HSE06 hybrid DFT predicts that tetragonal Cd4TeSe3 (#121) has a computed least direct gap of 1.47 eV and a computed band gap with spin-orbit coupling of 1.28 eV.